Simulation summary

Crystal & System & Theory & Remark & O 1s binding energy shift without final-state effects, relative to the O average in the defect-free film [eV] & Change in the atom's initial-state O 1s binding energy on introducing the defect [eV] \\
\hline
amorphous InGaZnO4 (cooled at 270 K/ps) & O atom (bonded to 1 In, 2 Ga and 1 Zn; 3.84 Å from the defect) at an O vacancy holding two H (charge +2; as one H on metal and a hydroxyl; the missing O was bonded to 3 Zn; nearest metals Zn at 1.8 Å, Zn at 2.2 Å, Zn at 2.5 Å, Zn at 3.2 Å and In at 3.7 Å) & r²SCAN & not checked against measurements; a learned potential made the glass; without the cell's charged background, about 0.2 eV higher per unit of positive charge; with the core hole its sign may differ & 0.19 & 0.05 \\